## Ru (Fm-3m, no. 225), compressive loading in the [111] direction, uniaxial stress state
r2SCAN meta-GGA results
remark: past the first instability in r2SCAN
lateral strain in the [1-10] direction at 16% axial compression: 7.6 %